Computed values

We ran ωB97X-D3(BJ) on Ir(acac)(COD) + BCl₃ → Ir(COD)Cl + BCl₂OC(CH₃)(CHC(CH₃)(O)) (gas phase) (acac: acetylacetonate, cod: 1,5-cyclooctadiene) and found that its distance between the newly bonded Ir and Cl atoms in the first product is 2.29 angstrom, its Mayer bond index for the Ir-Cl bond formed in the first product is 0.84, its first product's Hirshfeld charge on iridium is 0.24 e, its B–O internuclear separation for the new bond in the second-listed product is 1.50 angstrom, its Mayer bond order of the second product's new boron–oxygen bond is 1.82 and its q(B) (Hirshfeld, second product) is 0.14 e.